We ran DFT-PBEsol on zirconium germanide (Zr2Ge) in P-62m, No. 189 and found that its density of states within about 0.2 eV of the Fermi energy is 0.682 states/eV per atom, its Voigt–Reuss–Hill shear modulus is 71.35 GPa, its Young's modulus E in the Hill approximation is 181.1 GPa, its stiffness matrix element C11 is 227.3 GPa, its stiffness matrix element C12 is 83.28 GPa and its stiffness matrix element C13 is 92.47 GPa.

We ran DFT (r2SCAN) on the (11-20) surface plane of IrRh2Pt intermetallic in R-3m, No. 166 (5.4 Å slab) and found that its density of states within about 0.2 eV of the Fermi energy is 1.821 states/eV per atom.